| formula | symmetry | system | functional | work function Φ [eV] |
|---|---|---|---|---|
| Au₂CdHfSn₂ | R3m, rhombohedral | (112̄0) surface plane, 6.9 Å film | revPBE | 4.06 |
| NbSe₂ | - | neutral selenium vacancy defect (Vac(Se)) in a sheet, 36-atom cell | DFT-PBEsol | 5.39 |
| 1T-TiSe2 | P-3m1 | sheet, 1 layer | DFT (LDA) | 5.56 |
| TiWNi₄ | C2/m, monoclinic | (100) surface plane, 15.7 Å film | DFT-PBE | 4.81 |
| AuCu₃Sn₄ | P3̄m1, trigonal | (101̄0) surface plane, 7.2 Å film | DFT-PBEsol | 4.28 |
| Ce₂BiO₂ | I4/mmm, tetragonal | (101) surface plane, 7.6 Å film | DFT-PBEsol | 2.11 |
| orthorhombic InS | Pnnm, orthorhombic | (010) surface plane, 21.4 Å film | DFT-PBE | 4.29 |
| TiSSe | P3m1 | sheet, 2 layers | r²SCAN+D3(BJ) | 5.54 |